{"formula": "K3H3BrCl2I3", "sg": "P1", "xc": "hybrid DFT (HSE06)", "remark": "doubtful: it includes the strain energy of another functional's geometry", "mixing enthalpy with respect to Pm KHClI and Pm KHBrI [meV per atom]": 0.075}